At the r2SCAN + T-matrix and Boltzmann transport level, Al-site Co in sapphire (Al2O3) (isotropic average, defect density 1e20 cm-3, -1 charge state, 3 unpaired spins, electron-phonon scattering not included) (remark: this method missed its lab check on dopants that give free carriers; the defect's scattering is probably a little low; leaves out scattering by the defect's spin or reorientation) shows a reduction in lattice thermal conductivity at room temperature of 17 % and an increase in thermal resistivity at room temperature of 5.2 m K/kW.